{"formula": "amorphous In-Ga oxide (In:Ga = 2:1)", "case": "O atom (bonded to 2 In and 1 Ga; 3.90 Å from the defect) at an O vacancy holding one H (charge +1; as H on metal; the missing O was bonded to 2 In and 1 Ga; nearest metals In at 1.9 Å, Ga at 2.0 Å, In at 2.5 Å, In at 3.4 Å and In at 3.4 Å)", "xc": "DFT-r2SCAN", "remark": "such values missed their lab check; a learned potential made the glass", "¹⁷O quadrupole coupling constant (C_Q) [MHz]": 4.69, "EFG asymmetry parameter η": 0.27}
{"formula": "amorphous form of Ga₂O₃", "case": "O atom (bonded to 3 Ga; 2.81 Å from the defect) at an O vacancy holding one H (charge -1; as H on metal; the missing O was bonded to 3 Ga; nearest metals Ga at 1.9 Å, Ga at 1.9 Å, Ga at 2.0 Å, Ga at 2.6 Å and Ga at 3.2 Å)", "xc": "LAK on r²SCAN geometries", "remark": "such values missed their lab check; a learned potential made the glass; metals trap two of the electrons", "¹⁷O quadrupole coupling constant (C_Q) [MHz]": 4.89}
{"formula": "amorphous ternary oxide containing indium and zinc in a mole ratio of 1 to 2", "case": "O atom (bonded to 4 Zn; 3.14 Å from the defect) at an O vacancy with one H 3.9 Å away (charge -1; as H on metal; the missing O was bonded to 1 In and 3 Zn; the metals nearest to the vacant site are In at 1.7 Å, Zn at 1.8 Å, In at 2.4 Å, In at 2.5 Å and Zn at 3.2 Å)", "xc": "HSE06 on r²SCAN geometries", "remark": "such values missed their lab check; a learned potential made the glass; it may ionize in a larger cell; metals trap two of the electrons, and in HSE06 such forms are almost never as stable as charge +1; includes a lasting rearrangement of the glass", "¹⁷O quadrupole coupling constant (C_Q) [MHz]": -1.61}
{"formula": "amorphous ternary oxide containing indium and zinc in a mole ratio of 5 to 1", "case": "O atom (bonded to 3 In; 1.62 Å from the defect) at interstitial H (charge -1; as a hydroxyl; nearest metals Zn at 2.5 Å, In at 2.7 Å, In at 2.9 Å, In at 2.9 Å and In at 3.1 Å)", "xc": "LAK on r²SCAN geometries", "remark": "such values missed their lab check; a learned potential made the glass; it may ionize in a larger cell; metals trap two of the electrons, and in HSE06 such forms are almost never as stable as charge +1; includes a lasting rearrangement of the glass", "¹⁷O quadrupole coupling constant (C_Q) [MHz]": 1.91}
{"formula": "amorphous InGaZnO4 (cooled at 3 K/ps)", "case": "O atom (bonded to 1 In and 2 Ga; 2.99 Å from the defect) at an O vacancy holding one H (charge -1; as H on metal; the missing O was bonded to 2 Ga and 2 Zn; nearest metals Ga at 1.6 Å, Zn at 1.7 Å, Zn at 2.0 Å, Ga at 2.5 Å and Zn at 3.4 Å)", "xc": "LAK on r²SCAN geometries", "remark": "such values missed their lab check; a learned potential made the glass; it may ionize in a larger cell; metals trap two of the electrons, and in HSE06 such forms are almost never as stable as charge +1", "¹⁷O quadrupole coupling constant (C_Q) [MHz]": 4.81}
{"formula": "amorphous mixed oxide of indium, gallium and zinc in the atomic proportions 1:3:2", "case": "O atom (bonded to 2 In and 1 Ga; 2.89 Å from the defect) at an O vacancy holding one H (charge +1; as H on metal; the missing O was bonded to 2 In, 1 Ga and 1 Zn; nearest metals In at 2.0 Å, Zn at 2.1 Å, In at 2.4 Å, Ga at 3.0 Å and Ga at 3.3 Å)", "xc": "LAK on r²SCAN geometries", "remark": "such values missed their lab check; a learned potential made the glass", "¹⁷O quadrupole coupling constant (C_Q) [MHz]": 3.61}
{"formula": "amorphous ternary oxide containing indium and gallium in a mole ratio of 1 to 5", "case": "O atom (bonded to 2 In and 1 Ga; 3.97 Å from the defect) at an O vacancy holding two H (charge 0; as two H on metals; the missing O was bonded to 3 Ga; nearest metals Ga at 2.0 Å, Ga at 2.1 Å, Ga at 2.5 Å, Ga at 3.4 Å and In at 3.5 Å)", "xc": "LAK on r²SCAN geometries", "remark": "such values missed their lab check; a learned potential made the glass", "¹⁷O quadrupole coupling constant (C_Q) [MHz]": 4.02}
{"formula": "amorphous ternary oxide containing indium and gallium in a mole ratio of 1 to 1", "case": "O atom (bonded to 3 In and 1 Ga; 3.74 Å from the defect) at an O vacancy (charge +2; the missing O was bonded to 3 In; nearest metals In at 2.7 Å, In at 2.7 Å, Ga at 2.8 Å, In at 2.9 Å and In at 3.2 Å)", "xc": "DFT-r2SCAN", "remark": "such values missed their lab check; a learned potential made the glass", "¹⁷O quadrupole coupling constant (C_Q) [MHz]": 2.17, "EFG asymmetry parameter η": 0.31}